Calculated properties

Within DFT (r2SCAN), Cu2 Ir1 Mg8 (space group C2/m) is found to have a field gradient Vzz (Ir) of -5.37 ×10²¹ V/m², a field gradient's asymmetry (Ir) of 0.50, a quadrupole coupling size (Ir) of 106 MHz and a highest NQR line (Ir) of 55.2 MHz.

As on Ge's site in Ag2GeO3 (space group P212121) (in equilibrium with the phases into which the crystal would decompose) was studied in r2SCAN with HSE06 band edges, where its formation energy with Fermi level at valence band top (charge +1) equals -0.11 eV.

Within r2SCAN with spin–orbit coupling, Co1 Nb2 Rh1 (space group P4/mmm) is found to have an orbital moments (spins along c, Rh) of 0.012 μB and an orbital moments (spins along a, Rh) of 0.029 μB.

The Cl_O defect in Li8 Nb2 O9 (space group P1̄) (most favourable growth environment for this defect, position 2i, (x, y, z) = (0.42, 0.36, 0.06)) was studied in r2SCAN with HSE06 band edges (remark: further charges may be stable), where its formation energy with Fermi level in mid gap equals 0.29 eV.